Computed values

Formula, Case, Method, Remark, Reaction energy ΔE for taking up the ligand [eV]
6-fold site of α-AlF₃(01-12), "reaction Al(CH3)* + F* + Al(CH3)3(g) → Al(CH3)2* + AlF(CH3)2(g) at a top Al atom (originally bonded to 6 F), A = 1.92 nm² per surface cell", HSE06-D3(BJ)//r2SCAN+rVV10, not checked against measurements, 0.91